formula & symmetry & system & functional & surface energy σ [J/m²] \\
\hline
RhSnTe & P21/c & (100) surface, 11.8 Å film & GGA-PBEsol & 0.79 \\
RbK2P & Fm-3m & (110) surface, 16.8 Å film & r2SCAN+SOC & 0.32 \\